Calculated properties

We ran r2SCAN on an O atom (bonded to 1 In and 2 Ga; 3.45 Å from the defect) at an O vacancy (charge +2; the missing O was bonded to 2 Ga and 1 Zn; nearest metals Zn at 2.3 Å, Ga at 2.5 Å, Ga at 2.7 Å, In at 3.3 Å and Ga at 3.8 Å) in amorphous InGaZnO4 of low density (5.24 g/cm³) (remark: not checked against measurements; a learned potential made the glass; includes a lasting rearrangement of the glass; without the cell's charged background, about 0.2 eV higher per unit of positive charge; with the core hole its sign may differ) and found that its initial-state ΔBE(O 1s) vs. the O mean in the defect-free film is 0.11 eV and its defect-induced initial-state shift in the O 1s binding energy of the same atom is 0.03 eV. We ran rev-vdW-DF2 with HSE06 band edges on Ti at an interstitial site in cubic BAs (space group F-43m, no. 216) (using elemental reference phases for the atomic chemical potentials) (remark: a lower state may be missing; not checked against measurements) and found that its formation energy ΔEf with the Fermi level at the center of the bandgap is 3.75 eV and its preferred defect charge q with the electron chemical potential at mid-gap is 1 e.